Computed values

At the DFT-HSE06 level, a Zr atom (bonded to 6 O at 2.03 to 2.23 Å; 2.5 Å from the defect's centre; 1.0 Å into the orthorhombic Hf0.5Zr0.5O2 from the interface) at an O vacancy (charge 0; 0.3 Å into the orthorhombic Hf0.5Zr0.5O2 from the interface) in a stack of orthorhombic Hf0.5Zr0.5O2(100) on amorphous SiO2 (remark: one small model of the interface; the alloy is an ordered stand-in) shows a q_IAO(Zr) in the ground state of 1.61 e.